Task: estimate the mBEEF result for a lead-for-aluminum substitution (PbAl) in CaPt2AlGe [P4/nmm, #129] (with 10% lead).
Answer: density of states within about 0.4 eV of the Fermi energy 0.510 states/eV per atom

Task: estimate the r2SCAN+rVV10 result for the (11-20) surface of AuSn2Sb [R3m] (4.1 Å film).
Answer: density of states within about 0.2 eV of the Fermi energy 0.426 states/eV per atom

Q: What does HSE06 give for a neutral Cu-on-Ag antisite in Ag2CuAl9 [P-3] (36-atom cell, from the pure elements) (remark: doubtful: it includes the strain energy of another functional's geometry)?
A: The ΔEf is -0.42 eV.

Q: What does r²SCAN give for an indium-for-germanium substitution (InGe) (4-fold site) in Sr2ScIr4Ge3 [P-4m2, #115] (site fraction 1/12)?
A: The a-axis lattice constant is 4.203 Å, the cell length c is 11.00 Å, the average distance from the impurity site to the 4 nearest atoms is 2.891 Å and the change in average atomic volume is 0.519 %.

Q: What does r2SCAN+D3(BJ)-ATM give for a (1 0 1)-oriented surface of Ba3In2O4S2 [I4/mmm, #139] (8.4 Å thin film)?
A: The calculated Eg (direct) is 0.927 eV.

Q: What does HSE12 give for the neutral copper interstitial (Cu_{i}) in BaSnF6 [Fm-3m, #225] (32-atom host supercell) (remark: doubtful)?
A: The calculated width of the largest electronic gap close to EF is 2.102 eV.

Q: What does HSE06 give for In4AlP3Sb2 [Imm2, #44]?
A: The ρ is 4.894 g/cm³, the ⟨dNN⟩ is 2.556 Å, the a-axis lattice constant is 4.271 Å, the unit-cell edge length b is 21.49 Å, the cell length c is 6.082 Å and the avg. distance from Sb to its 4 NNs is 2.751 Å.

Task: estimate the AM05 result for Y2Pt2Bi [P4/mbm, #127] (remark: doubtful: it includes the strain energy of another functional's geometry).
Answer: E_f -1.06 eV per atom

Q: What does HSE06 give for hexagonal YGaO3 [P63cm, #185]?
A: The calculated width of the largest electronic gap close to EF is 4.753 eV and the calculated HOMO-LUMO gap is 4.753 eV.

Q: What does r²SCAN give for the (010) surface of Hf2O [Pnnm] (8.5 Å film)?
A: The calculated Eg is 0.00 eV.

Task: estimate the LDA result for Zn2SiGeP4 [I-4, #82].
Answer: longitudinal wave velocity of the polycrystalline aggregate 6.560 km/s, vt (polycrystal) 3.813 km/s and θD^el 474.2 K

Q: What does r²SCAN give for CuCN2 [Cmcm, #63] (remark: doubtful: it includes the strain energy of another functional's geometry)?
A: The E_f is 0.26 eV per atom.

Task: estimate the GAM result for a neutral vacant sulfur site (VS) (next to 4 Cd) in Cd7HgS2Se6 [P3m1, #156] (32-atom host supercell).
Answer: calculated width of the largest electronic gap close to EF 1.173 eV and calculated HOMO-LUMO gap 1.173 eV

Task: estimate the PBEsol result for a (1 1 0)-oriented surface of LiTiFePt [F-43m, #216] (4.2 Å thin film) (remark: doubtful).
Answer: density of states within about 0.2 eV of the Fermi energy 0.999 states/eV per atom, spin polarisation in the vicinity of the Fermi level -58.84 % and maximum local spin moment 2.249 Bohr magnetons

Task: estimate the PBEsol result for a (0 1 0)-oriented surface of HgZn2O3 [Fdd2, #43] (5.1 Å thin film).
Answer: calculated Eg (direct) 1.724 eV

Task: estimate the rev-vdW-DF2 result for a (11-20)-oriented surface of Ba3SrPt3 [R-3, #148] (9.3 Å thin film).
Answer: calculated Eg 0.00 eV

Task: estimate the PBEsol result for a zinc-for-aluminum substitution (ZnAl) (site 1 of 4) in SrLa3Al8 [P3m1, #156] (site fraction 1/24).
Answer: substitutional energy 0.27 eV

Q: What does r²SCAN give for SrCaSb [I4/mmm]?
A: The a-axis lattice constant is 4.893 Å, the cell length c is 17.34 Å, the ρ is 3.992 g/cm³, the ⟨dNN⟩ is 3.351 Å and the minimum nearest-neighbour distance is 3.334 Å.

Task: estimate the HSE06 result for Co8FeRu5Ni2 [I-42m, #121].
Answer: calculated Eg 0.00 eV

Q: What does HSE06 give for Mn2FePtNi8 [Cm]?
A: The magnetization M is 1.43 μB per atom.

Task: estimate the HSE06 result for an aluminum-for-silicon substitution (AlSi) in KEuSiS4 [P21/m, #11] (site fraction 1/4) (remark: doubtful: the run may have ended in a false, metastable or unconverged electronic or spin state).
Answer: density of states within about 0.4 eV of the Fermi energy 0.204 states/eV per atom and spin polarisation in the vicinity of the Fermi level 83.26 %

Task: estimate the SevenNet-l3i5 (machine-learned potential) result for Mg4Pb4Te3SSe4 [P1].
Answer: atomic volume 27.2 Å³/atom

Task: estimate the r²SCAN result for Hf7NbIn4 [Cm, #8].
Answer: E_f -0.20 eV per atom

Task: estimate the r²SCAN result for a neutral Sn vacancy (site 2 of 3) in Sn5Ge11 [P-4m2] (32-atom cell, Sn-rich).
Answer: ΔEf 2.77 eV

Task: estimate the TASK result for a neutral vacant sulfur site (VS) (next to 3 Hf) in HfPtS4 [P-3m1, #164] (24-atom host supercell).
Answer: M_tot per cell 2 Bohr magnetons and maximum local spin moment 0.347 Bohr magnetons

Q: What does HSE06+D3 give for a 2D slab of GaS2 [P-1, #2] (2-layer-thick film)?
A: The calculated Eg is 2.24 eV.

Task: estimate the HSEsol result for a (10-10)-oriented surface of BaCu2Al [R-3m, #166] (3.7 Å thin film) (remark: doubtful: it includes the strain energy of another functional's geometry).
Answer: E_surf 1.09 J/m²

Q: What does PBEsol give for a magnesium-for-indium substitution (MgIn) in RuIn2 [P4/mmm, #123] (site fraction 1/16)?
A: The substitutional energy is -0.09 eV.

Q: What does PBEsol give for ZrCu2Ga [Fm-3m, #225]?
A: The E_f is -0.33 eV per atom.

Q: What does HSE06 give for Pb substituting for Ta in TaW [P4/nmm] (1 in 16)?
A: The density of states within about 0.4 eV of the Fermi energy is 0.565 states/eV per atom.

Q: What does PBEsol give for a neutral Co-on-Rh antisite in TaMoRh3Co3 [P-6m2] (24-atom cell)?
A: The density of states within about 0.4 eV of the Fermi energy is 0.888 states/eV per atom, the spin polarisation in the vicinity of the Fermi level is -2.03 % and the maximum local spin moment is 0.349 Bohr magnetons.

Task: estimate the HISS result for Au2CuSn [R3m, #160].
Answer: bulk elastic modulus 92 GPa